When Ge2VSbTe5 in P3m1 is calculated with LDA (VWN), the net magnetic moment is 0.23 μB per atom.